{"formula": "Ti at a Σ = 11 (113)[1-10] symmetric tilt GB in body-centred cubic Mo", "case": "1 solute atom per 0.99 nm²", "xc": "GGA-PBEsol", "remark": "only its sign in r2SCAN was checked against measurements", "ΔW_sep per solute atom (Rice-Wang), solute at the most stable site of either fracture surface, negative for embrittlement [eV]": 0.16}
{"formula": "zinc at the Σ9 (221)[1-10] symmetric tilt grain boundary in fcc copper", "case": "1 solute atom per 0.77 nm²", "xc": "GGA-PBEsol", "remark": "only its sign in r2SCAN was checked against measurements", "effect of solute on work of separation, per solute atom, Rice-Wang (positive = cohesion-enhancing, negative = embrittling), without solute rearrangement to other surface sites [eV]": -0.19}